Calculated properties

HfSTe, two-dimensional structure, in-plane εxx = εyy = +0.5% by DFT (LDA) (remark: doubtful) -> electronic DOS in a window of about ±0.2 eV centered on the Fermi energy 0.255 states/eV per atom
fcc palladium by DFT-PBEsol -> electronic DOS in a window of about ±0.2 eV centered on the Fermi energy 2.114 states/eV per atom, ⟨vF⟩ 2.984 10⁵ m/s, G_VRH 53.19 GPa, Hill Young's modulus EH 146.9 GPa, stiffness matrix element C11 248.0 GPa, stiffness matrix element C12 185.2 GPa; vs lab value: shear modulus = 44.1 GPa (polycrystal, 293 K), Young's modulus = 117 GPa (99.5% purity), C11 = 222.13 GPa (single crystal, 293 K, ultrasonic), C12 = 175.2 GPa (280 K)
Cu2TiCo in Pmmm, orthorhombic, cell parameters taken from CoNiCu2 by MS2 -> electronic DOS in a window of about ±0.2 eV centered on the Fermi energy 0.633 states/eV per atom, ⟨vF⟩ 3.458 10⁵ m/s, spin polarization ratio near the Fermi energy -11.78 %, maximum site-projected spin moment 1.221 Bohr magnetons
NbBiK2O6 in P4/mmm, tetragonal, cell parameters taken from K2TaNbO6 by DFT-PBEsol (remark: doubtful) -> electronic DOS in a window of about ±0.2 eV centered on the Fermi energy 0.059 states/eV per atom